Computed values

compound, space group, case, functional, remark, result, measured
hafnium tin carbide MAX phase, -, -, r2SCAN, -, density 11.69 g/cm³; energy above competing phases -24 meV/atom; cohesive energy 6.73 eV/atom; states at Fermi level 0.37 per eV per atom, density 11.8 g/cm³ (theoretical density from lattice parameters)
Cu2ZnGeTeS3, P1, temperature: 300, HSE06, -, lattice thermal conductivity in its best direction at 300 K by the Boltzmann equation in HSE06 5.14 W/(m K); mean lattice thermal conductivity with one isotope of each element at 300 K by the Boltzmann equation in HSE06 4.82 W/(m K); share of the heat-carrying phonons' scattering that is by four-phonon collisions at 300 K by the Boltzmann equation in HSE06 12.6 %; free path beyond which half of the heat is carried at 300 K by the Boltzmann equation in HSE06 110.7 nm; lattice thermal conductivity along a at 300 K by the Boltzmann equation in HSE06 4.53 W/(m K); lattice thermal conductivity along b at 300 K by the Boltzmann equation in HSE06 4.69 W/(m K), -
silicon monosulfide (SiS), Cmc2_1, -, r²SCAN+rVV10, -, density 2.26 g/cm³; energy above competing phases 76 meV/atom; cohesive energy 4.44 eV/atom, SiS (phase not stated): density 1.85 g/cm³
divanadium carbide (V2C), P-3m1, -, r2SCAN, -, formation energy -0.54 eV per atom, V2C (phase not stated): formation enthalpy -147.28 kJ/mol (298 K)
CsCu3TiSe4, P2, -, r²SCAN+rVV10, -, volume 26.5 Å³ per atom, -
LiCoSbO4, Imma, -, r²SCAN+U+rVV10, -, volume 11.3 Å³ per atom, -
GdZnGa3, Pm-3m, -, r²SCAN+rVV10, -, bulk modulus 77 GPa, -
murdochite-type Ni6MnO8, -, temperature: 300, r²SCAN+U, without scattering by spins, lattice thermal conductivity in its best direction at 300 K by the Boltzmann equation in r2SCAN+U 16.63 W/(m K); mean lattice thermal conductivity with one isotope of each element at 300 K by the Boltzmann equation in r2SCAN+U 16.89 W/(m K); lattice thermal conductivity along a at 300 K by the Boltzmann equation in r2SCAN+U 16.63 W/(m K); lattice thermal conductivity along b at 300 K by the Boltzmann equation in r2SCAN+U 16.63 W/(m K); lattice thermal conductivity along c at 300 K by the Boltzmann equation in r2SCAN+U 16.63 W/(m K), -
wolframite indium niobate, -, -, r2SCAN, -, "density-of-states mass of the electrons 3.02 mₑ; density-of-states mass of the holes 4.25 mₑ; electrons' least distance to the next band, among the states near their edge 0.07 eV; electron mass in the lightest direction 1.25 mₑ; electron mass in the heaviest direction 2.10 mₑ; distance from the electrons' edge to the other spin's 0.00 eV", -
orthorhombic CrVO4, Cmcm, -, Boltzmann equation in r²SCAN+U, -, "share of the lattice thermal conductivity that is tunnelling between modes in r2SCAN+U at 300 K 0.83 %; mean width of the phonons, as a share of their frequency, in r2SCAN+U at 300 K 0.6 %", -
AgMg2InTe4, I-42m, -, "full matrix elements in PBEsol, on HSE06's bands", -, electron mobility from full matrix elements 770 cm²/(V s), -
ZrCoBi, F-43m, -, r2SCAN, -, density 10.09 g/cm³; energy above competing phases -94 meV/atom; cohesive energy 4.65 eV/atom, -
Ni3RuSi2, Pmc21, "(130) surface, no spin", r2SCAN, -, work function 4.86 eV, -
La5Sn4, Cmce, -, r2SCAN, -, formation energy -0.93 eV per atom, -
YSc2Rh, Pnma, -, r2SCAN, -, net magnetic moment 0.14 μB per atom, -
grattarolaite (Fe3O3(PO4)), -, -, "Meep, on r²SCAN+U with the gap of HSE06", -, wire-grid extinction ratio at 248 nm 20.1 dB; wire-grid transmittance at 248 nm 52 %, -
Ag2FeSiS4, Pmn2_1, -, r2SCAN, -, bulk modulus 65 GPa, -
rhombohedral lanthanum oxyfluoride, -, -, TASK, -, theoretical band gap 5.69 eV, -
ordered Ge0.75Si0.25Te, R3m, -, r²SCAN+rVV10, -, shear modulus 30 GPa; Young's modulus 71 GPa, -
Mn6Zn2CN, P4/mmm, -, r2SCAN, -, formation energy -0.25 eV per atom, -
Ca4GeO6, R-3c, (10-10) surface plane, r2SCAN, -, surface energy 1.24 J/m², -
MgHg2Se2S, Cmc2_1, -, HSE06, -, volume 27.1 Å³ per atom, -
ScZr3N4, Pm-3m, "gap: HSE06, wavelength: 365, period: 100, width: 30, height: 150", "Meep, on PBEsol", -, wire grid's extinction ratio at 365 nm 5.1 dB; wire grid's transmittance at 365 nm 78 %, -
BaBi2O4, C2/m, -, HSEsol, -, volume 21.0 Å³ per atom, -
Tm2Hg, Pnma, (011) surface plane, r²SCAN+rVV10, -, surface energy 1.54 J/m², -
chromium tantalate (CrTaO4), I4_1md, -, Boltzmann equation in r²SCAN, -, "share of the lattice thermal conductivity that is tunnelling between modes at 300 K by the Boltzmann equation in r2SCAN 2.56 %; mean width of the phonons, as a share of their frequency, in r2SCAN at 300 K 1.2 %", -
alpha-manganese molybdate, -, (110) surface plane, r2SCAN, -, surface energy 0.26 J/m², -
Be2Ge2AsP3, C2, -, "AMSET without the carriers' screening of phonons (r²SCAN's bands fitted to HSE06's, with spin-orbit coupling)", -, mobility with 10¹⁹ holes per cm³ at 300 K by AMSET 147 cm²/(V s), -
ZrNbO4F, P222_1, -, G₀W₀@r²SCAN, -, "electrons' onset of fast impact ionisation by G0W0 9.21 eV; theoretical band gap by G0W0, as the ionisation rates use it 5.32 eV; holes' onset of fast impact ionisation by G0W0 16.2 eV; lifetime of electrons 15 eV above the conduction bottom by G0W0 1.29 fs", -
Zn3BeS4, R3m, -, r²SCAN+rVV10, -, density 3.82 g/cm³; energy above competing phases 36 meV/atom; cohesive energy 3.66 eV/atom, -
Ti6Ga2C, P4/mmm, -, r2SCAN, -, volume 15.2 Å³ per atom, -
Th3InC2, P6_3/mmc, -, r2SCAN, -, volume 23.6 Å³ per atom, -